Relaxed structures from a DFT study of these cases:
- a Si vacancy with N in place of C beside it near the interface of SiO2 on the polar faces of 4H-SiC
- a Si vacancy near the interface of SiO2 on the polar faces of 4H-SiC

They can include metastable forms and reference structures, such as a clean host or a free molecule. Learned potentials proposed many of the starting structures, and made any amorphous part.

A periodic cell (C90H8NO63Si119, charge -1, net moment 2 μB), relaxed in r2SCAN:
281
Lattice="11.0972 0 0 -0.4268 11.089 0 -0.8096 0.6209 25.9901" pbc="T T T"
C 4.059 4.635 0.5
C 4.931 1.634 0.641
C 3.169 7.626 0.622
C 7.959 1.042 0.73
C 0.97 5.302 0.722
C 6.156 6.864 0.695
C 8.273 9.028 0.695
C 10.849 0.112 0.756
C 1.884 2.383 0.752
C 10.012 3.052 0.777
C 7.031 3.891 0.772
C 9.182 6.068 0.808
C 0.182 8.29 0.796
C 5.302 9.816 0.776
C 2.316 10.561 0.752
Si 3.624 2.898 1.23
Si 2.753 5.854 1.169
Si 6.595 2.176 1.345
Si 5.736 5.131 1.293
Si 7.852 7.322 1.349
Si 4.876 8.086 1.33
Si 1.894 8.819 1.34
Si 7.031 10.322 1.269
Si 1.458 0.663 1.375
Si 0.604 3.58 1.379
Si 8.736 4.318 1.386
Si -0.227 6.586 1.43
Si 9.981 9.5 1.372
Si 4.032 11.043 1.359
Si 9.631 1.366 1.49
C 2.751 5.844 3.121
C 6.594 2.151 3.229
C 3.619 2.898 3.155
C 5.727 5.113 3.191
C 7.874 7.321 3.229
C 4.878 8.074 3.211
C 1.905 8.806 3.226
C 7.033 10.313 3.187
C 4.034 11.036 3.236
C 1.468 0.67 3.252
C 9.601 1.389 3.323
C 0.618 3.61 3.254
C 8.735 4.357 3.256
C -0.222 6.572 3.28
C 9.998 9.522 3.251
Si 5.309 3.387 3.84
Si 2.34 4.125 3.818
Si 4.449 6.345 3.827
Si 1.496 7.072 3.849
Si 6.59 8.572 3.839
Si 6.17 0.43 3.861
Si 3.184 1.179 3.856
Si 0.21 1.896 3.918
Si 8.298 2.634 3.889
Si 10.445 4.845 3.89
Si 7.438 5.595 3.853
Si 9.582 7.805 3.885
Si 3.607 9.307 3.867
Si 0.617 10.028 3.877
Si 8.725 10.752 3.897
C 5.312 3.38 5.735
C 2.344 4.125 5.724
C 7.442 5.597 5.739
C 4.456 6.351 5.731
C 1.494 7.074 5.74
C 6.589 8.568 5.736
C 6.17 0.419 5.75
C 3.185 1.173 5.756
C 0.201 1.899 5.789
C 8.297 2.634 5.766
C 10.443 4.851 5.766
C 9.588 7.809 5.762
C 3.609 9.305 5.759
C 0.619 10.032 5.765
C 8.723 10.757 5.775
Si 1.482 0.669 6.405
Si 9.579 1.398 6.39
Si 6.586 2.139 6.383
Si 3.613 2.894 6.389
Si 0.641 3.63 6.384
Si 8.728 4.364 6.378
Si 5.729 5.11 6.361
Si 2.764 5.843 6.382
Si -0.214 6.58 6.376
Si 7.868 7.329 6.362
Si 4.887 8.076 6.395
Si 1.905 8.801 6.388
Si 10.01 9.533 6.402
Si 7.014 10.28 6.403
Si 4.038 11.027 6.397
C 5.724 5.11 8.23
C -0.209 6.585 8.248
C 7.868 7.337 8.225
C 1.481 0.672 8.29
C 9.58 1.397 8.257
C 6.583 2.13 8.26
C 3.614 2.889 8.283
C 0.646 3.631 8.257
C 8.731 4.363 8.251
C 2.763 5.84 8.265
C 4.894 8.087 8.31
C 1.904 8.804 8.263
C 10.009 9.538 8.281
C 7.015 10.285 8.289
C 4.037 11.024 8.288
Si 6.99 3.864 8.849
Si 9.163 6.123 8.839
Si 7.878 0.923 8.927
Si 4.883 1.658 8.95
Si 1.912 2.404 8.93
Si 10.041 3.113 8.858
Si 4.036 4.615 8.924
Si 1.06 5.351 8.921
Si 6.172 6.827 8.895
Si 3.182 7.567 8.92
Si 0.201 8.306 8.91
Si 8.291 9.045 8.906
Si 2.336 10.519 8.915
Si -0.662 11.268 8.912
Si 5.318 9.817 8.969
C 10.052 3.1 10.716
C 6.986 3.838 10.696
C 9.174 6.129 10.685
C 6.303 6.688 10.721
N 5.369 10.034 10.719
C 7.895 0.926 10.832
C 1.909 2.406 10.832
C 4.038 4.607 10.829
C 1.052 5.332 10.826
C 2.999 7.509 10.751
C 0.177 8.31 10.797
C 8.26 9.055 10.796
C 2.359 10.517 10.799
C -0.659 11.275 10.799
C 4.877 1.662 10.873
Si 8.73 4.364 11.112
Si 1.488 0.668 11.413
Si 5.762 5.089 11.423
Si -0.248 6.564 11.408
Si 7.871 7.311 11.424
Si 1.902 8.805 11.444
Si 9.992 9.549 11.401
Si 6.976 10.286 11.427
Si 9.594 1.432 11.458
Si 6.611 2.16 11.456
Si 3.603 2.904 11.508
Si 0.604 3.62 11.464
Si 2.777 5.841 11.48
Si 4.064 10.984 11.458
C 8.739 4.341 12.836
C 1.479 0.669 13.268
C 5.814 5.075 13.301
C -0.282 6.534 13.31
C 7.9 7.273 13.316
C 1.876 8.795 13.312
C 10.007 9.559 13.265
C 7 10.272 13.317
C 9.589 1.453 13.432
C 6.623 2.171 13.386
C 0.568 3.622 13.418
C 2.784 5.852 13.373
C 4.033 10.966 13.376
C 3.583 2.914 13.468
C 4.918 8.052 13.664
Si 7.633 5.441 13.813
Si 3.175 1.13 13.948
Si 8.357 2.878 13.886
Si 10.197 4.793 13.86
Si 1.429 7.068 13.906
Si 9.596 7.815 13.861
Si 0.613 10.036 13.892
Si 8.716 10.777 13.918
Si 6.165 0.42 13.962
Si 0.231 1.87 13.998
Si 5.35 3.402 13.973
Si 4.558 6.322 13.956
Si 6.624 8.516 14
Si 2.253 4.194 14.051
Si 3.574 9.191 14.061
C 8.724 4.401 15.159
H 1.268 7.129 15.355
O 9.585 7.972 15.494
O 0.637 10.215 15.54
O 6.047 0.444 15.584
O 2.972 0.999 15.584
O 5.512 3.547 15.618
O 4.729 6.051 15.595
O 7.042 8.585 15.634
O 8.747 10.548 15.558
O 0.448 1.664 15.665
O 2 4.46 15.677
O 3.209 9.014 15.702
Si 8.529 9.035 16.137
Si 1.544 0.534 16.217
H 8.707 4.438 16.245
Si 5.167 4.828 16.545
Si 6.209 0.769 17.14
H 10.399 1.739 17.077
Si 2.408 5.107 17.112
O 2.456 6.723 17.129
Si 3.047 8.244 17.121
O 7.442 1.799 17.317
O 3.867 4.492 17.459
O 6.266 5.21 17.669
O 8.805 8.992 17.712
O 4.881 1.488 17.755
O 4.528 8.196 17.77
O 1.25 11.483 17.822
O 10.017 1.54 17.945
O 6.063 10.435 17.879
O 2.054 9.05 18.129
O 1.492 4.562 18.339
Si 8.607 2.161 18.375
O 8.73 3.782 18.526
Si 5.572 9.073 18.613
O 8.952 6.497 18.7
Si 8.4 8.011 18.924
Si 1.473 10.313 18.949
O 6.787 8.08 19.005
Si 4.547 2.213 19.168
O 2.979 2.575 19.325
Si 5.874 5.026 19.266
O 5.467 3.481 19.492
Si 8.699 5.092 19.48
Si 1.872 3.692 19.664
H 4.835 5.946 19.721
O 0.049 10.052 19.664
O 8.164 1.458 19.77
O 4.857 9.531 19.982
O 7.226 5.24 20.138
O 0.512 2.995 20.213
O 2.503 10.654 20.181
O 4.974 1.138 20.291
O 9.034 8.603 20.28
O 9.796 4.887 20.647
Si 4.06 10.741 20.667
Si 10.077 9.708 20.821
O 2.421 4.649 20.888
Si 8.657 1.18 21.276
Si -0.533 3.616 21.298
O 9.241 10.999 21.329
O 9.499 2.494 21.735
O 1.05 6.708 21.756
O -0.241 9.036 22.077
O 7.336 0.942 22.205
Si 1.641 5.253 22.178
O 4.52 10.65 22.224
O 0.393 4.233 22.504
Si 0.189 7.648 22.755
Si 5.614 11.52 23.06
O 9.961 6.804 23.201
O 2.525 5.514 23.512
O 5.207 1.565 23.824
O 1.138 7.926 24.046
O 8.832 4.464 24.095
O 4.109 3.703 24.221
O 9.765 2.035 24.314
O 5.077 5.993 24.306
O 3.933 8.184 24.265
O 6.673 8.25 24.275
O 2.387 10.121 24.331
O 8.707 10.378 24.329
O 6.161 10.658 24.302
O -0.002 11.239 24.328
O 2.614 1.589 24.364
Si 9.589 5.881 24.468
Si 3.676 5.179 24.607
Si 4.071 2.206 24.748
Si 5.318 7.516 24.819
Si 2.439 8.565 24.765
Si 7.313 9.675 24.834
Si 1.497 11.322 24.902
Si 9.631 11.628 24.884
Si 8.797 3.125 25.042
O 7.442 2.145 25.319
O -0.094 5.67 25.28
O 8.545 6.767 25.348
H 0.992 3.016 25.647
H 6.252 4.5 25.668
H -0.646 8.865 25.691
H 4.461 10.449 25.674

A periodic cell (C90H8NO63Si119, net moment 3 μB), relaxed in r2SCAN:
281
Lattice="11.0972 0 0 -0.4268 11.089 0 -0.8096 0.6209 25.9901" pbc="T T T"
C 4.059 4.634 0.5
C 4.93 1.633 0.641
C 3.169 7.625 0.622
C 7.958 1.04 0.729
C 0.97 5.3 0.72
C 6.156 6.862 0.695
C 8.274 9.026 0.695
C 10.849 0.111 0.755
C 1.884 2.381 0.751
C 10.011 3.05 0.777
C 7.03 3.888 0.771
C 9.181 6.066 0.808
C 0.182 8.288 0.796
C 5.302 9.815 0.777
C 2.315 10.559 0.751
Si 3.623 2.897 1.227
Si 2.752 5.852 1.164
Si 6.594 2.173 1.341
Si 5.736 5.129 1.289
Si 7.851 7.32 1.346
Si 4.876 8.084 1.327
Si 1.894 8.817 1.337
Si 7.031 10.32 1.264
Si 1.457 0.661 1.371
Si 0.603 3.578 1.375
Si 8.736 4.316 1.382
Si -0.227 6.584 1.427
Si 9.981 9.499 1.369
Si 4.031 11.041 1.356
Si 9.631 1.363 1.487
C 2.75 5.842 3.12
C 6.593 2.149 3.229
C 3.618 2.896 3.155
C 5.726 5.111 3.19
C 7.874 7.319 3.229
C 4.877 8.071 3.212
C 1.904 8.805 3.227
C 7.032 10.31 3.187
C 4.033 11.034 3.236
C 1.467 0.668 3.252
C 9.6 1.386 3.323
C 0.617 3.607 3.254
C 8.734 4.354 3.255
C -0.223 6.57 3.28
C 9.997 9.521 3.251
Si 5.308 3.384 3.835
Si 2.339 4.123 3.813
Si 7.437 5.592 3.848
Si 4.448 6.343 3.821
Si 1.495 7.07 3.844
Si 6.589 8.57 3.834
Si 6.169 0.427 3.857
Si 3.184 1.176 3.851
Si 0.208 1.894 3.914
Si 8.297 2.631 3.884
Si 10.444 4.843 3.885
Si 9.582 7.803 3.88
Si 3.607 9.305 3.862
Si 0.616 10.026 3.871
Si 8.723 10.749 3.894
C 5.311 3.377 5.734
C 2.342 4.121 5.724
C 7.442 5.594 5.738
C 4.455 6.347 5.73
C 1.493 7.072 5.739
C 6.588 8.565 5.737
C 6.169 0.416 5.751
C 3.184 1.169 5.757
C 0.199 1.896 5.789
C 8.296 2.631 5.766
C 10.442 4.849 5.765
C 9.587 7.807 5.761
C 3.608 9.302 5.76
C 0.617 10.031 5.764
C 8.72 10.754 5.777
Si 1.48 0.667 6.399
Si 9.577 1.396 6.385
Si 6.585 2.137 6.376
Si 3.612 2.891 6.382
Si 0.639 3.628 6.377
Si 8.727 4.362 6.371
Si 5.729 5.106 6.351
Si 2.761 5.839 6.372
Si -0.216 6.578 6.368
Si 7.869 7.327 6.353
Si 4.886 8.072 6.386
Si 1.902 8.8 6.378
Si 10.008 9.531 6.395
Si 7.011 10.277 6.399
Si 4.038 11.024 6.393
C 5.724 5.105 8.227
C -0.21 6.584 8.247
C 7.87 7.336 8.221
C 1.479 0.67 8.29
C 9.577 1.395 8.258
C 6.582 2.127 8.261
C 3.613 2.886 8.283
C 0.644 3.629 8.257
C 8.73 4.362 8.251
C 2.759 5.836 8.262
C 4.891 8.081 8.314
C 1.9 8.804 8.26
C 10.007 9.537 8.281
C 7.01 10.281 8.295
C 4.037 11.02 8.294
Si 6.991 3.861 8.84
Si 9.163 6.12 8.831
Si 7.876 0.921 8.922
Si 4.883 1.656 8.943
Si 1.91 2.402 8.923
Si 10.039 3.111 8.853
Si 4.035 4.611 8.912
Si 1.056 5.348 8.91
Si 6.177 6.821 8.875
Si 3.173 7.565 8.9
Si 0.197 8.305 8.901
Si 8.29 9.044 8.9
Si 2.333 10.52 8.909
Si -0.664 11.268 8.906
Si 5.314 9.808 8.969
C 10.05 3.1 10.716
C 6.988 3.836 10.694
C 9.175 6.127 10.684
C 6.324 6.672 10.706
C 2.973 7.505 10.738
N 5.358 9.996 10.746
C 7.889 0.922 10.835
C 1.908 2.408 10.831
C 4.037 4.604 10.825
C 1.049 5.333 10.824
C 0.173 8.31 10.796
C 8.26 9.055 10.797
C 2.356 10.518 10.799
C -0.662 11.277 10.799
C 4.877 1.657 10.874
Si 8.731 4.362 11.111
Si 1.483 0.672 11.409
Si 5.76 5.074 11.411
Si -0.248 6.566 11.406
Si 7.887 7.314 11.417
Si 1.888 8.816 11.437
Si 9.992 9.554 11.398
Si 6.979 10.284 11.428
Si 9.592 1.431 11.456
Si 6.609 2.158 11.456
Si 3.6 2.899 11.503
Si 0.602 3.618 11.462
Si 2.771 5.827 11.471
Si 4.057 10.985 11.457
C 8.736 4.346 12.837
C 1.477 0.675 13.266
C 5.811 5.079 13.293
C -0.281 6.537 13.31
C 7.898 7.28 13.318
C 1.879 8.8 13.312
C 10.008 9.563 13.265
C 7.001 10.273 13.324
C 9.587 1.457 13.434
C 6.622 2.174 13.389
C 0.565 3.626 13.418
C 2.785 5.856 13.371
C 4.03 10.971 13.382
C 3.581 2.918 13.468
Si 7.635 5.441 13.819
C 4.921 8.065 13.799
Si 8.356 2.882 13.891
Si 10.196 4.796 13.863
Si 1.426 7.072 13.911
Si 9.604 7.822 13.865
Si 0.608 10.048 13.893
Si 8.725 10.785 13.926
Si 6.165 0.428 13.973
Si 3.166 1.141 13.952
Si 0.229 1.875 14.002
Si 5.347 3.401 13.977
Si 4.543 6.271 13.971
Si 6.688 8.54 14.042
Si 2.246 4.191 14.055
Si 3.528 9.246 14.099
C 8.721 4.406 15.163
H 1.275 7.136 15.359
O 9.593 7.976 15.498
O 0.643 10.219 15.539
O 6.045 0.438 15.591
O 2.971 0.999 15.585
O 5.512 3.572 15.614
O 4.749 6.08 15.6
O 8.757 10.55 15.563
O 0.451 1.669 15.664
O 1.997 4.473 15.674
O 7.06 8.59 15.663
O 3.225 9.011 15.72
Si 1.541 0.539 16.228
H 8.702 4.443 16.249
Si 8.557 9.044 16.164
Si 5.173 4.843 16.559
H 10.402 1.76 17.093
Si 2.399 5.11 17.12
O 2.452 6.727 17.125
Si 6.213 0.768 17.151
Si 3.048 8.243 17.154
O 7.448 1.797 17.314
O 3.865 4.506 17.449
O 6.269 5.228 17.677
O 8.828 8.995 17.732
O 4.883 1.49 17.753
O 4.533 8.194 17.779
O 1.248 11.485 17.828
O 6.066 10.43 17.878
O 10.015 1.535 17.951
O 2.05 9.059 18.135
O 1.487 4.559 18.34
Si 8.607 2.162 18.384
O 8.729 3.784 18.52
Si 5.577 9.075 18.628
O 8.957 6.497 18.7
Si 8.41 8.008 18.942
O 6.795 8.084 19.005
Si 1.468 10.321 18.966
Si 4.55 2.215 19.171
O 2.982 2.582 19.316
Si 5.883 5.031 19.28
O 5.473 3.484 19.478
Si 8.708 5.09 19.483
Si 1.872 3.691 19.67
H 4.841 5.947 19.733
O 0.044 10.055 19.67
O 8.158 1.459 19.774
O 4.854 9.534 19.986
O 7.237 5.24 20.144
O 0.517 2.988 20.216
O 2.503 10.66 20.187
O 4.977 1.14 20.29
O 9.038 8.598 20.297
O 9.81 4.884 20.641
Si 4.06 10.746 20.678
Si 10.078 9.71 20.836
O 2.423 4.654 20.884
Si 8.654 1.182 21.282
Si -0.526 3.612 21.303
O 9.237 11.001 21.331
O 9.498 2.497 21.733
O 1.049 6.71 21.754
O -0.234 9.041 22.086
O 7.334 0.944 22.209
Si 1.643 5.258 22.179
O 4.52 10.654 22.229
O 0.4 4.231 22.505
Si 0.19 7.647 22.76
Si 5.616 11.522 23.069
O 9.961 6.803 23.2
O 2.528 5.52 23.51
O 5.209 1.567 23.83
O 8.83 4.463 24.094
O 1.138 7.92 24.05
O 4.103 3.702 24.218
O 9.764 2.033 24.312
O 5.08 5.99 24.307
O 3.934 8.181 24.265
O 6.675 8.248 24.273
O 2.387 10.118 24.33
O 8.708 10.375 24.328
O 6.162 10.657 24.307
O -0.003 11.236 24.327
O 2.613 1.587 24.363
Si 9.588 5.88 24.467
Si 3.677 5.179 24.604
Si 4.068 2.206 24.748
Si 5.319 7.513 24.816
Si 2.44 8.563 24.764
Si 7.315 9.671 24.832
Si 1.496 11.319 24.899
Si 9.631 11.626 24.881
Si 8.796 3.123 25.039
O 7.442 2.142 25.32
O -0.095 5.665 25.279
O 8.546 6.766 25.349
H 0.992 3.014 25.645
H 6.251 4.498 25.667
H -0.646 8.863 25.69
H 4.46 10.447 25.674

A periodic cell (C90H8NO63Si119, charge +3), relaxed in r2SCAN:
281
Lattice="11.0972 0 0 -0.4268 11.089 0 -0.8096 0.6209 25.9901" pbc="T T T"
C 4.06 4.629 0.496
C 4.928 1.631 0.641
C 3.17 7.618 0.618
C 7.96 1.034 0.726
C 0.97 5.294 0.716
C 6.158 6.857 0.69
C 8.277 9.019 0.695
C 2.316 10.553 0.748
C 10.849 0.105 0.756
C 1.884 2.376 0.754
C 10.011 3.043 0.779
C 7.032 3.882 0.768
C 9.183 6.058 0.805
C 0.181 8.282 0.795
C 5.301 9.81 0.774
Si 2.752 5.846 1.145
Si 3.624 2.894 1.216
Si 7.034 10.316 1.244
Si 6.593 2.168 1.329
Si 5.737 5.123 1.27
Si 7.854 7.313 1.331
Si 4.877 8.078 1.309
Si 1.894 8.811 1.32
Si 4.03 11.038 1.34
Si 1.457 0.654 1.361
Si 0.603 3.572 1.366
Si 8.737 4.309 1.373
Si -0.227 6.578 1.418
Si 9.981 9.492 1.359
Si 9.633 1.357 1.48
C 2.747 5.835 3.118
C 6.593 2.145 3.231
C 3.617 2.892 3.161
C 5.728 5.103 3.185
C 7.876 7.31 3.226
C 4.877 8.065 3.207
C 1.901 8.797 3.222
C 7.033 10.307 3.182
C 4.033 11.032 3.232
C 1.467 0.662 3.257
C 9.6 1.381 3.327
C 0.617 3.602 3.26
C 8.734 4.349 3.258
C -0.223 6.564 3.284
C 9.998 9.514 3.256
Si 6.17 0.424 3.836
Si 3.183 1.173 3.836
Si 5.308 3.38 3.822
Si 2.338 4.119 3.802
Si 7.437 5.586 3.831
Si 4.445 6.33 3.789
Si 1.494 7.064 3.828
Si 6.595 8.566 3.801
Si 3.602 9.303 3.829
Si 0.208 1.889 3.906
Si 8.297 2.626 3.873
Si 10.443 4.836 3.876
Si 9.581 7.796 3.868
Si 0.617 10.02 3.858
Si 8.725 10.744 3.879
C 5.312 3.375 5.745
C 2.341 4.117 5.738
C 7.44 5.589 5.743
C 4.45 6.332 5.713
C 1.489 7.065 5.745
C 6.593 8.561 5.718
C 3.601 9.301 5.74
C 6.169 0.413 5.751
C 3.183 1.166 5.761
C 0.198 1.891 5.797
C 8.295 2.626 5.771
C 10.44 4.843 5.771
C 9.583 7.8 5.77
C 0.619 10.023 5.773
C 8.723 10.749 5.782
Si 5.729 5.106 6.332
Si 7.863 7.32 6.331
Si 4.883 8.061 6.288
Si 1.478 0.663 6.387
Si 9.576 1.392 6.376
Si 6.587 2.136 6.363
Si 3.612 2.886 6.372
Si 0.635 3.623 6.372
Si 8.726 4.355 6.36
Si 2.759 5.837 6.353
Si -0.221 6.569 6.359
Si 1.904 8.791 6.354
Si 10.01 9.524 6.383
Si 7.013 10.272 6.362
Si 4.036 11.019 6.353
C 7.857 7.332 8.242
C 4.885 8.062 8.2
C 1.478 0.665 8.296
C 9.57 1.386 8.269
C 6.58 2.127 8.27
C 3.615 2.874 8.293
C 0.642 3.627 8.27
C 8.726 4.356 8.258
C 5.721 5.114 8.254
C 2.761 5.839 8.291
C -0.22 6.577 8.257
C 1.909 8.792 8.281
C 10.014 9.529 8.289
C 7.009 10.271 8.302
C 4.036 11.006 8.299
Si 6.992 3.861 8.839
Si 9.154 6.108 8.828
Si 6.151 6.843 8.799
Si 3.202 7.568 8.822
Si 5.304 9.758 8.805
Si 7.867 0.918 8.911
Si 4.888 1.643 8.93
Si 1.906 2.398 8.92
Si 10.034 3.105 8.853
Si 4.03 4.594 8.909
Si 1.047 5.347 8.911
Si 0.199 8.29 8.896
Si 8.305 9.041 8.888
Si 2.322 10.521 8.897
Si -0.667 11.264 8.903
C 10.037 3.097 10.726
C 6.955 3.889 10.705
C 9.11 6.141 10.693
C 7.829 0.883 10.842
C 1.905 2.406 10.838
C 4.033 4.578 10.831
C 1.074 5.379 10.837
C 5.977 7.024 10.817
C 3.443 7.647 10.849
C 0.242 8.286 10.804
C 8.3 9.047 10.798
N 5.247 9.524 10.806
C 2.333 10.518 10.799
C -0.669 11.27 10.806
C 4.895 1.576 10.879
C 4.881 8.019 10.97
Si 8.716 4.361 11.122
Si 1.464 0.681 11.414
Si 5.715 5.135 11.398
Si -0.27 6.569 11.415
Si 7.83 7.345 11.4
Si 1.958 8.812 11.422
Si 10.04 9.543 11.404
Si 9.578 1.411 11.471
Si 6.592 2.171 11.473
Si 3.594 2.864 11.513
Si 0.609 3.63 11.471
Si 2.825 5.852 11.465
Si 7.026 10.219 11.457
Si 3.99 10.934 11.486
C 8.735 4.33 12.847
C 1.475 0.67 13.268
C 5.811 5.133 13.28
C -0.302 6.533 13.319
C 7.854 7.261 13.3
C 1.897 8.78 13.304
C 10.01 9.545 13.274
C 6.95 10.219 13.332
C 6.609 2.185 13.403
C 0.571 3.632 13.424
C 2.819 5.909 13.373
C 4.038 10.922 13.396
C 9.57 1.434 13.452
C 3.588 2.91 13.477
Si 7.643 5.421 13.831
Si 8.353 2.874 13.917
Si 10.191 4.785 13.881
Si 1.404 7.065 13.928
Si 9.581 7.815 13.879
Si 0.601 10.054 13.906
Si 6.163 0.435 14.002
Si 3.146 1.14 13.98
Si 0.227 1.872 14.018
Si 5.338 3.43 13.995
Si 4.585 6.337 14.011
Si 8.719 10.755 13.952
Si 2.256 4.199 14.071
Si 6.65 8.479 14.073
Si 3.456 9.281 14.164
C 8.715 4.404 15.181
H 1.265 7.158 15.374
O 9.515 7.94 15.5
O 0.664 10.201 15.543
O 6.036 0.416 15.6
O 2.976 0.961 15.596
O 5.517 3.668 15.607
O 4.814 6.198 15.615
O 8.698 10.497 15.571
O 0.467 1.661 15.662
O 2.001 4.501 15.666
O 6.982 8.539 15.675
O 3.316 8.938 15.728
Si 8.492 9.002 16.203
Si 1.535 0.53 16.262
H 8.691 4.444 16.267
Si 5.197 4.925 16.591
Si 2.383 5.114 17.142
O 2.421 6.734 17.116
Si 6.223 0.733 17.183
H 10.461 1.88 17.205
Si 3.063 8.217 17.223
O 7.462 1.756 17.305
O 3.872 4.564 17.424
O 6.283 5.292 17.703
O 4.888 1.451 17.757
O 4.541 8.15 17.83
O 8.782 8.961 17.752
O 1.234 11.491 17.847
O 6.072 10.374 17.863
O 10.013 1.515 17.975
O 2.064 9.096 18.115
O 1.478 4.536 18.335
Si 8.599 2.145 18.405
O 8.715 3.769 18.5
O 8.954 6.473 18.701
Si 5.582 9.052 18.68
Si 8.404 7.972 18.989
Si 1.461 10.329 18.999
O 6.79 8.056 19.061
Si 4.563 2.204 19.171
O 3.001 2.592 19.28
Si 5.906 5.027 19.316
O 5.505 3.47 19.415
Si 8.726 5.063 19.491
Si 1.879 3.675 19.681
O 0.036 10.034 19.668
O 8.133 1.44 19.781
H 4.851 5.919 19.784
O 4.84 9.546 20.002
O 0.538 2.95 20.22
O 7.262 5.212 20.17
O 2.498 10.667 20.205
O 4.976 1.145 20.304
O 9.053 8.57 20.318
O 9.847 4.853 20.619
Si 4.054 10.757 20.709
O 2.429 4.652 20.874
Si 10.081 9.697 20.855
Si 8.649 1.167 21.291
Si -0.507 3.583 21.307
O 9.23 10.986 21.325
O 9.502 2.481 21.725
O 1.048 6.703 21.747
O -0.218 9.041 22.097
O 7.335 0.934 22.221
Si 1.647 5.254 22.175
O 4.515 10.657 22.252
O 0.415 4.213 22.503
Si 0.195 7.637 22.76
Si 5.62 11.519 23.088
O 9.963 6.795 23.196
O 2.534 5.524 23.502
O 5.22 1.567 23.848
O 8.826 4.459 24.095
O 1.14 7.904 24.055
O 4.099 3.697 24.215
O 9.766 2.028 24.31
O 5.088 5.98 24.309
O 3.94 8.175 24.262
O 6.685 8.238 24.27
O 2.391 10.111 24.327
O 8.712 10.366 24.327
O 6.162 10.649 24.324
O -0.002 11.228 24.325
O 2.613 1.582 24.363
Si 9.588 5.874 24.46
Si 3.68 5.176 24.591
Si 4.065 2.204 24.742
Si 5.326 7.507 24.803
Si 2.444 8.554 24.752
Si 7.322 9.659 24.826
Si 1.498 11.312 24.888
Si 9.632 11.62 24.873
Si 8.796 3.118 25.033
O 7.446 2.134 25.323
O -0.098 5.649 25.281
O 8.554 6.765 25.351
H 0.993 3.008 25.647
H 6.256 4.49 25.662
H -0.652 8.854 25.689
H 4.458 10.442 25.671
